DFT results

r²SCAN run on Sb₂Te₃, S_Te (3-fold site) in a sheet, 1/36 substitution finished: length of lattice vector a = 4.285 Å, thickness between the outermost atoms = 7.401 Å, mean distance between the dopant and its 3 nearest neighbours = 2.686 Å, relative change in area per atom = -0.537 %
GGA-PBEsol run on Gd₂SCl₄ (space group No. 15) finished: length of lattice vector a = 14.88 Å, cell length b = 6.294 Å, lattice constant c = 6.900 Å, theoretical density = 5.066 g/cm³, average nearest-neighbor distance ⟨d_NN⟩ = 2.722 Å, lattice parameter β (conventional cell) = 97.86 degrees
r²SCAN run on CuFr₂F₆ (space group No. 225), Ag_Cu, 1/4 substitution finished: length of lattice vector a = 9.157 Å, mean distance between the dopant and its 6 nearest neighbours = 1.933 Å, ΔV/V (per-atom volumes) = 1.105 %
r²SCAN run on ZnSiO₃ ilmenite, Au_Zn, 1/8 substitution finished: length of lattice vector a = 4.766 Å, lattice constant c = 14.04 Å, mean distance between the dopant and its 3 nearest neighbours = 2.146 Å, ΔV/V (per-atom volumes) = 2.723 %
HSE06 run on Cd3HgS2Se2 (space group R3m) finished: length of lattice vector a = 4.259 Å, lattice constant c = 41.75 Å, theoretical density = 5.774 g/cm³, average nearest-neighbor distance ⟨d_NN⟩ = 2.590 Å, shortest interatomic distance d_min = 2.548 Å
r²SCAN run on ordered Ta₀.₂₅Nb₀.₇₅As₀.₂₅P₀.₇₅ (space group No. 8), Sb_P (site 5 of 6), 1/12 substitution finished: length of lattice vector a = 15.37 Å, cell length b = 3.411 Å, lattice constant c = 12.06 Å, mean distance between the dopant and its 6 nearest neighbours = 2.690 Å, ΔV/V (per-atom volumes) = 2.034 %
GGA-PBEsol run on FeSb₂Se₄ (space group No. 2) (remark: not the ground state) finished: length of lattice vector a = 3.866 Å, cell length b = 6.579 Å, lattice constant c = 13.58 Å
r²SCAN+rVV10 run on PdGeSe3 (space group C2/m), I substituting for Se (site 1 of 3), 1 in 18 finished: length of lattice vector a = 14.77 Å, cell length b = 3.664 Å, lattice constant c = 9.546 Å, mean distance between the dopant and its 2 nearest neighbours = 2.704 Å, ΔV/V (per-atom volumes) = 1.800 %
r²SCAN run on AuMgBa (space group No. 187), K_Ba, 1/8 substitution finished: length of lattice vector a = 4.747 Å, lattice constant c = 4.821 Å, mean distance between the dopant and its 12 nearest neighbours = 3.657 Å, ΔV/V (per-atom volumes) = -0.535 %
GGA-PBEsol run on In₂Ag₆Au₃, slab model of the (001) surface, ~10 Å thick, indexed on the ordered crystal's axes finished: length of lattice vector a = 4.188 Å, cell length b = 9.051 Å, average nearest-neighbor distance ⟨d_NN⟩ = 2.795 Å, thickness between the outermost atoms = 8.860 Å
r²SCAN run on InSb (space group No. 156), Se_In, 1/18 substitution finished: length of lattice vector a = 4.642 Å, lattice constant c = 7.604 Å, mean distance between the dopant and its 4 nearest neighbours = 2.894 Å, ΔV/V (per-atom volumes) = 0.716 %
r²SCAN run on LaY5Bi6 (space group C2/m) finished: length of lattice vector a = 7.815 Å, cell length b = 13.54 Å, lattice constant c = 7.815 Å
r²SCAN run on La2OS2 (space group Ibam), F substituting for O, 1 in 6 finished: length of lattice vector a = 6.487 Å, cell length b = 11.71 Å, lattice constant c = 5.914 Å, mean distance between the dopant and its 4 nearest neighbours = 2.502 Å, ΔV/V (per-atom volumes) = -0.569 %
r²SCAN run on δ-WN, Ni_W, 1/18 substitution finished: length of lattice vector a = 2.850 Å, lattice constant c = 2.881 Å, mean distance between the dopant and its 6 nearest neighbours = 2.276 Å, ΔV/V (per-atom volumes) = -0.461 %
r²SCAN run on GaSb (space group P42/mnm) finished: length of lattice vector a = 7.495 Å, lattice constant c = 4.340 Å
r²SCAN run on Hf₂MgC (space group No. 160) finished: length of lattice vector a = 3.278 Å, lattice constant c = 23.51 Å